Calculated properties

When monoclinic RbKGa2H2 [Cm] is calculated with r2SCAN (remark: doubtful), the mean distance to the nearest neighbour is 2.067 Å. We ran r2SCAN on a (001)-oriented monoclinic In3Se2S2 surface [C2/m] (6.6 Å film) and found that its mean distance to the nearest neighbour is 2.640 Å, its distance between the film's outermost nuclei is 5.083 Å and its shortest distance between two atoms is 2.616 Å. When a slab cut parallel to the (001) plane of Ca2PtAs2 (about 10 Å thick (on the ordered crystal's own axes), with Bi for the outermost As) is calculated with PBEsol, the mean distance to the nearest neighbour is 2.754 Å, the height between the outermost atoms is 8.900 Å and the distance from a replaced site to the nearest atom of the rest of the film is 2.775 Å. We ran PBEsol on a (100)-oriented orthorhombic Sc5AsSe4 surface [Immm] (7.6 Å film) and found that its mean distance to the nearest neighbour is 2.626 Å, its distance between the film's outermost nuclei is 6.168 Å and its shortest distance between two atoms is 2.548 Å. When a (110) film of NbMo (about 9 Å thick, with Ti for the outermost Nb) is calculated with PBEsol, the mean distance to the nearest neighbour is 2.634 Å, the height between the outermost atoms is 6.667 Å and the distance from a replaced site to the nearest atom of the rest of the film is 2.705 Å. When a (001)-oriented tetragonal SrPt2Zn4 surface [P42/mnm] (10.3 Å film) is calculated with r2SCAN, the mean distance to the nearest neighbour is 2.618 Å, the distance between the film's outermost nuclei is 8.561 Å and the shortest distance between two atoms is 2.529 Å. We ran HSE06 on the (11-20) surface of KGeO6I [P312] (7.6 Å film) and found that its mean distance to the nearest neighbour is 1.894 Å, its distance between the film's outermost nuclei is 7.528 Å and its shortest distance between two atoms is 1.651 Å. We ran PBEsol on a (001)-oriented tetragonal Ru2CoAl2 surface [I4/mmm] (14.0 Å film) and found that its mean distance to the nearest neighbour is 2.506 Å, its distance between the film's outermost nuclei is 12.27 Å and its shortest distance between two atoms is 2.468 Å. We ran r2SCAN on a (010)-oriented monoclinic In3GaNAs3 surface [Cm] (6.0 Å film) and found that its mean distance to the nearest neighbour is 2.298 Å, its distance between the film's outermost nuclei is 4.896 Å and its shortest distance between two atoms is 1.846 Å. We ran HSE06 on the (110) surface of CsIF [I4/mmm] (6.2 Å film) and found that its mean distance to the nearest neighbour is 2.721 Å, its distance between the film's outermost nuclei is 3.456 Å and its shortest distance between two atoms is 2.637 Å. When a (001)-oriented orthorhombic LuNiAl2 surface [Cmcm] (10.2 Å film) is calculated with r2SCAN, the mean distance to the nearest neighbour is 2.495 Å, the distance between the film's outermost nuclei is 9.283 Å and the shortest distance between two atoms is 2.394 Å. When the (101) surface of FeAu4 [I4/mmm] (8.4 Å film) is calculated with r2SCAN, the mean distance to the nearest neighbour is 2.703 Å, the distance between the film's outermost nuclei is 7.854 Å and the shortest distance between two atoms is 2.564 Å. We ran r2SCAN on a (010)-oriented orthorhombic Ti3MoPt surface [Cmcm] (7.9 Å film) and found that its mean distance to the nearest neighbour is 2.637 Å, its distance between the film's outermost nuclei is 6.020 Å and its shortest distance between two atoms is 2.610 Å. We ran HSE06 on a (11-20) slab of rhombohedral SrTiO3 (strontium titanium oxide) [R-3] (10.7 Å film) and found that its mean distance to the nearest neighbour is 1.973 Å, its distance between the film's outermost nuclei is 10.07 Å and its shortest distance between two atoms is 1.778 Å. We ran r2SCAN on a (001)-oriented orthorhombic Ta2NbC3 surface [Cmcm] (8.9 Å film) and found that its mean distance to the nearest neighbour is 2.132 Å, its distance between the film's outermost nuclei is 6.830 Å and its shortest distance between two atoms is 2.032 Å. We ran r2SCAN on a (110)-oriented orthorhombic AuAgCu2 surface [Pmmm] (8.8 Å film) and found that its mean distance to the nearest neighbour is 2.616 Å, its distance between the film's outermost nuclei is 6.936 Å and its shortest distance between two atoms is 2.562 Å. When a two-dimensional (2D) nanosheet of monoclinic Pt2SSe3 [Cm] (2 layers) is calculated with r²SCAN+D3(BJ), the mean distance to the nearest neighbour is 2.459 Å, the height between the outermost atoms is 8.192 Å and the mean spacing of the layers is 5.382 Å. We ran PBEsol on a (10-10) film of Ti6CuTe2 (about 12 Å thick (on the ordered crystal's own axes), with Hf for the outermost Ti) and found that its mean distance to the nearest neighbour is 2.621 Å, its height between the outermost atoms is 10.66 Å and its distance from a replaced site to the nearest atom of the rest of the film is 2.712 Å. We ran r2SCAN on a (110)-oriented cubic MgPtAs surface [F-43m] (12.8 Å film) and found that its mean distance to the nearest neighbour is 2.536 Å, its distance between the film's outermost nuclei is 10.78 Å and its shortest distance between two atoms is 2.471 Å. We ran r2SCAN on the (110) surface of NbSeI [F-43m] (9.4 Å film) and found that its mean distance to the nearest neighbour is 2.641 Å, its distance between the film's outermost nuclei is 8.113 Å and its shortest distance between two atoms is 2.433 Å. We ran PBEsol on a slab cut parallel to the (001) plane of HfSi (hafnium monosilicide) (about 8 Å thick, with Pt for the outermost Hf) and found that its mean distance to the nearest neighbour is 2.496 Å, its height between the outermost atoms is 6.772 Å and its distance from a replaced site to the nearest atom of the rest of the film is 2.351 Å. When a (110)-oriented orthorhombic BaSn2Te3 surface [Pmc21] (8.2 Å film) is calculated with HSE06, the mean distance to the nearest neighbour is 2.986 Å, the distance between the film's outermost nuclei is 8.271 Å and the shortest distance between two atoms is 2.833 Å. When the (100) surface of Hf2Co2In [P4/mbm] (7.1 Å film) is calculated with r2SCAN, the mean distance to the nearest neighbour is 2.574 Å, the distance between the film's outermost nuclei is 5.617 Å and the shortest distance between two atoms is 2.500 Å. When a (110)-oriented tetragonal GaSn2Sb surface [I-42d] (9.0 Å film) is calculated with r2SCAN, the mean distance to the nearest neighbour is 2.704 Å, the distance between the film's outermost nuclei is 7.717 Å and the shortest distance between two atoms is 2.620 Å. We ran HSE06 on a (110) slab of tetragonal Al2CO (aluminum monoxycarbide) [I-42d] (6.2 Å film) and found that its mean distance to the nearest neighbour is 1.823 Å, its distance between the film's outermost nuclei is 5.428 Å and its shortest distance between two atoms is 1.772 Å. We ran HSE06 on a (110)-oriented monoclinic BaInTaO5 surface [C2/c] (11.0 Å film) and found that its mean distance to the nearest neighbour is 2.031 Å, its distance between the film's outermost nuclei is 9.100 Å and its shortest distance between two atoms is 1.816 Å. We ran r2SCAN on a (110)-oriented cubic MgYCu2 surface [Fm-3m] (11.6 Å film) and found that its mean distance to the nearest neighbour is 2.765 Å, its distance between the film's outermost nuclei is 9.591 Å and its shortest distance between two atoms is 2.717 Å. We ran r2SCAN on a (110)-oriented cubic NbRhSb surface [F-43m] (6.5 Å film) and found that its mean distance to the nearest neighbour is 2.616 Å, its distance between the film's outermost nuclei is 4.731 Å and its shortest distance between two atoms is 2.541 Å. When a (110)-oriented tetragonal MgVCo2 surface [P4/mmm] (8.1 Å film) is calculated with r2SCAN (remark: doubtful), the mean distance to the nearest neighbour is 2.437 Å, the distance between the film's outermost nuclei is 6.637 Å and the shortest distance between two atoms is 2.317 Å. We ran PBEsol on a slab cut parallel to the (11-20) plane of Y4PdCu2Zn (about 7 Å thick ({110} on the underlying cubic axes), with Li for the outermost Cu) and found that its mean distance to the nearest neighbour is 2.913 Å, its height between the outermost atoms is 6.227 Å and its distance from a replaced site to the nearest atom of the rest of the film is 3.079 Å. We ran HSE06 on a (010)-oriented monoclinic Sr2HfPbO6 surface [P21/c] (11.8 Å film) and found that its mean distance to the nearest neighbour is 2.130 Å, its distance between the film's outermost nuclei is 10.89 Å and its shortest distance between two atoms is 1.926 Å. When a slab cut parallel to the (110) plane of K2Li2SnTe4 (about 9 Å thick (on the ordered crystal's own axes), with S for the outermost Te) is calculated with PBEsol, the mean distance to the nearest neighbour is 2.754 Å, the height between the outermost atoms is 7.256 Å and the distance from a replaced site to the nearest atom of the rest of the film is 2.386 Å.